According to HSE06, Be incorporated on the Ga sublattice next to Fe incorporated on the Ga sublattice in beta-Ga$_2$O$_3$ (C2/m) (energetically preferred configuration in each charge state) (remark: the supercell may bias an open shell's anisotropy; not checked against measurements) has a strain derivative of the defect formation energy, dE_f/dε, for biaxial tension in the (001) plane, q = +1, E$_F$ at the VBM of 248 meV/% and a dE_f/dε (uniaxial stress ∥ [100], tensile ε > 0, q = +1, E$_F$ = E$_{VBM}$) of 65 meV/%. According to r2SCAN, Ge on Si's site next to interstitial F in alpha-quartz SiO2 (P3221) (in its lowest form at each charge) (remark: the supercell may bias an open shell's anisotropy; not checked against measurements) has a slope of the defect formation energy versus biaxial strain in the (001) plane (tensile positive) for charge state 0 of -34 meV/%, a minimum ∂E$_{form}$/∂ε over orientations, uniaxial tension along [100] with lateral relaxation, charge state 0 of -14 meV/% and a rate of change of the formation energy with uniaxial-stress tensile strain along [100], q = 0, highest value over orientations of -14 meV/%.